Simulation summary

When monoclinic Ga2Cr2Se3S3 [Cm] is calculated with PET-OMat-S (machine-learned potential) (remark: doubtful: it includes the strain energy of another functional's geometry), the energy of mixing from CrGaSe3 and CrGaS3 in the Cmc21 structure is 8.740 meV/atom.
We ran HSE on monoclinic Ga2Cr2Se5S [Cm] (remark: doubtful: it includes the strain energy of another functional's geometry) and found that its energy of mixing from CrGaSe3 and CrGaS3 in the Cmc21 structure is 5.197 meV/atom.